DFT results

DFT (PBEsol) gives the L10 CuAu(1 0 1) surface in P4/mmm (6.6-Å-thick slab) a surface energy of 1.25 J/m2.

HSE06 hybrid DFT predicts that the (110) surface of V2MoAu in P4/mmm (8.8 Å film) (remark: doubtful: it includes the strain energy of another functional's geometry) has a surface energy of 2.08 J/m2.

SCAN+rVV10 gives the half-Heusler BiNiZr(1 1 0) surface (11.0-Å-thick slab) (remark: doubtful: it includes the strain energy of another functional's geometry) a surface energy of 1.16 J/m2.

PET-MAD-S 1.6 (machine-learned potential) gives the orthorhombic Sn2InAg3(0 1 0) surface in Cmcm (12.8-Å-thick slab) a surface energy of 0.74 J/m2.

DFT (PBEsol) gives the (101) surface of Ti3Ru2Pt in P4/mmm (5.9 Å film) a surface energy of 2.68 J/m2.

DFT (PBEsol) gives the monoclinic AgAu5Pd6(0 0 1) surface in P2/m (6.9-Å-thick slab) a surface energy of 1.33 J/m2.

r2SCAN meta-GGA gives the rhombohedral Ga3Ni4Mg(10-10) surface in R-3m (3.6-Å-thick slab) a surface energy of 1.62 J/m2.

DFT (PBEsol) gives the orthorhombic HfO2(1 0 0) surface in Pmn2_1 (8.5-Å-thick slab) a surface energy of 1.94 J/m2.

HSE06 hybrid DFT gives the (001) surface of V3Cu2 in I4/mmm (13.7 Å film) (remark: doubtful: it includes the strain energy of another functional's geometry) a surface energy of 2.02 J/m2.

MACE-MPA-0 (machine-learned potential) gives the trigonal MoWSi2C4(11-20) surface in P3m1 (6.2-Å-thick slab) a surface energy of 2.24 J/m2.

DFT-LDA predicts that the tetragonal Zn2CuAg(1 0 0) surface in I-4m2 (9.3-Å-thick slab) (remark: doubtful: it includes the strain energy of another functional's geometry) has a surface energy of 1.49 J/m2.

r2SCAN meta-GGA predicts that the orthorhombic TiZr2N(1 0 0) surface in Immm (6.6-Å-thick slab) has a surface energy of 2.37 J/m2.

r2SCAN meta-GGA predicts that the (110) surface of TiIrZn2 in F-43m (12.9 Å film) (remark: doubtful: the cells may differ in a second way, such as a distortion that only some of them made, so their differences needn't come from the stated change) has a surface energy of 1.67 J/m2.

Stillinger-Weber (force field) predicts that the (10-10) surface of Zn6S5Se in P31m (5.7 Å film) has a surface energy of 1.16 J/m2.

DFT (PBEsol) gives the monoclinic Rb3BAs2(1 1 0) surface in C2/c (13.0-Å-thick slab) a surface energy of 0.21 J/m2.

r2SCAN meta-GGA gives the mu-Ni7Ta6(10-11) surface (12.3-Å-thick slab) a surface energy of 2.96 J/m2.